Simulation summary

Compound; Symmetry; Theory; Formation energy [eV/atom]; experiment
Mg2Ga; P-62m; vdW-DF2; -0.1; Mg2Ga (P-62c): formation enthalpy -35.1 kJ/mol (referred to solid Mg and solid Ga)
MgCu2O4; I4_1/a; r2SCAN; -1.3; -
KCdP; P63/mmc; PBEsol+D3(BJ); -0.3; -
InGa2PSb2; I-4m2; r2SCAN; -0.2; -
Ca4Zr3PbO12; Im-3m; r2SCAN; -3.0; -
Al5Ge; Cmmm; MACE-MPA-0 (machine-learned potential); 0.1; -
CsLi2As; R-3m; vdW-DF2; -0.7; -
IrPdCuGa; F-43m; rSCAN; -0.4; -
LaZrB4; P6/mmm; LDA; -0.7; -
Ge4SeS3; Pm; rVV10; -0.4; -
Ta5C2Ge2Sn; R3m; HSE06; 0.2; -
InGa3N3As; P3m1; BEEF-vdW; 0.0; -